First-principles data

| Compound | Space group | Case | Functional | Remark | Result |
|---|---|---|---|---|---|
| Fe3Co2Pt4 | C2/m | - | PET-OMat-S (machine-learned potential) | - | lowest Γ-point phonon frequency excluding acoustic modes (imaginary reported as negative) 94.29 cm-1 |
| YSc5AlN7 | Cm | neutral Sc vacancy (site 2 of 5), 28-atom cell, from the pure elements | DFT (PBEsol) | doubtful | formation enthalpy 9.82 eV |
| BaSiSe₃ | C2/m | - | r2SCAN0 | - | calculated largest gap near EF 4.037 eV; calculated E_gap (HOMO-LUMO) 4.037 eV |
| MnPdNi2 | P4/mmm | neutral Ni vacancy, 32-atom cell, from the pure elements | PET-OMat-S (machine-learned potential) | - | formation enthalpy 1.38 eV |
| TaTi₂B₆ | P3̄1m | neutral H interstitial, 27-atom cell | r2SCAN+SOC | - | DOS near EF (about ±0.4 eV) 0.221 states/eV per atom |
| TaHfN₂ | P3̄m1 | Hf-site Sn, 1 in 9 | r2SCAN+SOC | doubtful: it includes the strain energy of another functional's geometry | substitutional energy 4.07 eV |
| L12 Pt₃Cr | - | Pt-site Zn, 1 in 24 | SevenNet-l3i5 (machine-learned potential) | - | substitutional energy 0.15 eV |
| MoV₂Nb₈ | C2/m | (100) surface, 22.6 Å film | MACE-MPA-0 (machine-learned potential) | - | surface energy γ 2.27 J m-2 |